DFT results

With HSE06 on r2SCAN geometries, we obtain for a Ga atom (bonded to 5 O; 2.62 Å from the defect) at interstitial H (charge -1; as a hydroxyl; nearest metals In at 2.4 Å, Ga at 2.6 Å, In at 2.8 Å, Ga at 3.1 Å and Ga at 3.3 Å) in amorphous In-Ga mixed oxide with a molar In-to-Ga ratio of 1:1 (remark: such values missed their lab check; a learned potential made the glass; metals trap two of the electrons, and in HSE06 such forms are almost never as stable as charge +1) a ⁷¹Ga quadrupole coupling constant (C_Q) of 28.9 MHz.

Calculations on the Si_Hf–Sr_Hf pair in HfZrO4 (space group Pc) (polar orthorhombic phase, Hf and Zr in alternate (001) planes, charge -2, atom: Si with 4 O at 1.66 to 1.72 Å, part of the defect) with PBEsol ΔSCF on r2SCAN geometries (remark: such values missed their lab check; the frozen core may make Si's shifts 10 to 20% too large) yield a Si 2p core-level binding energy shift relative to substitutional Si on the Hf site in charge state 0 of -0.41 eV.

With DD-r2SCAN, we obtain for C on Al's site in wurtzite AlN (space group P63mc) (net spin 0 μB at charge -1 and 1 μB at charge -2, in a metastable form at charge -1) (remark: it has rearranged away from the named sites; one charge is never the lowest (negative U); such values missed their lab check) a Franck–Condon shift dFC in charge state -1, from the geometry of charge state -2 of 1.60 eV.

With RPBE, we obtain for the B_Si defect in ZrSi2 (space group Cmcm) (4c Si position, closest atom Si at 2.39 Å) (remark: not checked against measurements) an E_f − E_f,min for B sites, Si-rich limit bounded by zero native defect formation energy of 0.13 eV.

With GGA-PBEsol, we obtain for the Σ3 (111)[1-10] symmetric tilt CSL boundary in CsCl-type IrAl with Al substituted by Sn (solute coverage of one atom per 0.62 nm²) (remark: not checked against measurements; the fracture surfaces are metastable) a Rice-Wang change in work of separation per solute atom, solute at its most stable site on either fracture surface (negative if embrittling) of -1.06 eV.

With HSE, we obtain for an O vacancy close to the interface between SiO2 and 4H-SiC(1-100) (2.0 Å from interface 1 in a-SiO2, coordinated by 2 Si) (remark: one site in one model) a spin-only total magnetic moment of the supercell, charge state -2 of 0.00 μB and a minimum Si–Si distance across the vacancy (q = -2) of 4.78 Å.

Calculations on a C atom (in C6H16HfN2; bonded to 2 H, N and C; one of 2 alike) of the adsorbed product of the step O-H* + O-Hf(NEtMe)3* → (O)2Hf(NEtMe)2* + HNEtMe (earlier: Hf(NEtMe)4 binds at O-H and loses NEtMe as HNEtMe) on amorphous HfO2 surface with OH at an areal density of 6.7 nm⁻² (0.84 nm⁻² coverage) with r2SCAN on r2SCAN+rVV10 geometries (remark: one small patch, and a learned potential made the glass; the product may have lower forms) yield an initial-state Bader charge of C (no core hole) of 0.38 e, a Bader atomic charge q(C) in the core-hole final state, hole charge counted of -0.72 e and a number of electrons gained by the adsorbate on core-hole formation from Bader analysis, which overestimates the charge transfer of 0.14.

Calculations on an ordered monolayer of the carboxylic acid C12H22O2 (R-COOH → RCOO* + ½ H2, R = undec-10-enyl) on bare Pt(111) (4.28 molecules per nm², 2 per cell) with r2SCAN+rVV10 on rev-vdW-DF2 geometries (remark: this kind of calculation missed its lab check; such changes were mostly too negative) yield a work-function modification Δϕ due to the coating of -1.68 eV.

With HSE, we obtain for the Al_Ge–H_i pair in Ge-I (at the experimental lattice constant, q = 0, point group Cs) (remark: the cell may be too small) a H–Ge bond length at the defect (64-site supercell, single k-point) of 1.597 Å and an Al–H bond length at the defect (64-site supercell, single k-point) of 1.697 Å.

With r2SCAN on PBEsol geometries, we obtain for amorphous Ru54Mo36N10 (melt-quenched) (remark: a learned potential made the glass) an approximate Ru share of the PDOS at EF of 64 %, an approximate Mo share of the PDOS at EF of 35 % and an approximate N share of the PDOS at EF of 1 %.

With ωB97M-V/SMD//B3LYP-D4, we obtain for TS1 for Al-As hydrolysis of Al(OH)2(H2O)-AsH2 (AlAs cluster model) in water (3 further explicit waters, in pure water, hydrolysis; at this point: Al-As breaks) a WBI(Al–As_leaving) of 0.23, a central Al atomic charge (IAO) of 1.50 e and an IAO charge on the leaving As of -0.62 e.

With LAK on r2SCAN geometries, we obtain for MgZnO2 in space group Pmc2₁ with 3.12% Nb substitution on the Zn sublattice, 6.6×10²⁰ cm⁻³ (ordered alloy supercell, periodic charge-neutral doping, pristine r2SCAN lattice constants, SOC not included) (remark: not checked against measurements) a Fermi level position with respect to the conduction band edge (EF − Ec) of 0.723 eV.

Calculations on the reaction CH2* → CH* + H* (decomposition of an adsorbed fragment; the group's H moves to a surface Si atom that is two bonds from its site) bridging the two atoms of one dimer (Si and Si) on otherwise bare Si(001)-(2×1) (A = 2.36 nm² per surface cell) with rev-vdW-DF2//r2SCAN+rVV10 (remark: not checked against measurements) yield a reaction energy of 0.62 eV and a reaction energy for forming the product at the most favorable site found of 0.54 eV.

Calculations on CH3OH adsorbed on Mo(110) precovered with 1.1 PhMe per nm² (1.75 nm² cell) with optB88-vdW//rev-vdW-DF2 (remark: the same calculation in rev-vdW-DF2 missed its lab check on clean surfaces; the clean surface's cell may differ in width) yield an E_ads − E_ads(clean surface), positive if weaker of 0.08 eV.

Calculations on the saddle point for the gas-phase WCl5I + HI → WCl4I2 + HCl protonolysis reaction (on the singlet surface) with ωB97X-D3(BJ) yield a W-Cl distance (breaking bond) of 2.57 Å, a bond order (Mayer) of the W–Cl bond undergoing cleavage of 0.68, a H-I distance (breaking bond) of 1.72 Å, a bond order (Mayer) of the H–I bond undergoing cleavage of 0.69, a length of the forming W–I bond of 2.90 Å and a MBO(W···I) for the bond being formed of 0.65.

Calculations on the F_O–Sc_Mg pair in MgO (space group Fm-3m) (most favourable atomic arrangement for each defect charge) with DD-r2SCAN (remark: the spin is unsure; the supercell may bias an open shell's anisotropy; not checked against measurements) yield a P_min (q = 0), lowest principal value of the elastic dipole tensor Pij (P > 0 for expansion) of 9.4 eV, a middle principal value of the elastic dipole tensor Pij at q = 0 (positive = expands the crystal) of 12.6 eV and a largest eigenvalue of the defect force-dipole tensor at charge 0 (positive when the defect expands the lattice) of 21.5 eV.